1. ZrAuGa2 (space group P4/mmm): HSE06 incompressibility 124 GPa